DFT results

compound; symmetry; functional; length of lattice vector a [Å]; unit-cell parameter b [Å]; c lattice constant [Å]; ρ [g/cm³]; avg. NN distance rNN [Å]; cell angle beta (conventional cell) [deg]
AuInSn; Cm; DFT (LDA); 15.36; 4.613; 6.508; 10.26; 2.810; 114.9